Calculated properties

formula; case; theory; remark; quadrupole coupling C_Q of ¹¹⁵In [MHz]
InGaZnO₄ in a low-density amorphous state at 5.53 g/cm³; "In atom (bonded to 6 O; 3.81 Å from the defect) at an O vacancy holding one H (charge +1; as H on metal; the missing O was bonded to 4 In; nearest metals In at 2.2 Å, In at 2.3 Å, In at 2.5 Å, In at 2.5 Å and Ga at 3.5 Å)"; LAK on r2SCAN geometries; "such values missed their lab check, which had only other elements; a learned potential made the glass"; 137